Calculated properties

r2SCAN predicts that Zr substituting for Hf in ScHfCoZn [P4mm] (25% Zr) (remark: doubtful) has a cell spin magnetic moment of 2.229 μ_B and a highest spin moment of any atom of 1.442 μ_B.

LDA predicts that the V_Mo (q = 0) defect (site 4 of 4) in Mo4SSe5Te2 [No. 156] (36-atom simulation cell) has a cell spin magnetic moment of 0.023 μ_B and a highest spin moment of any atom of 0.004 μ_B.